Computed values

PET-OMat-S (machine-learned potential) gives IrNi5 (C2/m) ([001] axis strained uniaxially by -0.8%) a volume of 11.5 Å³ per atom.

SevenNet-l3i5 (machine-learned potential) gives NbCo6Mo (P4/mmm) a volume of 12.0 Å³ per atom.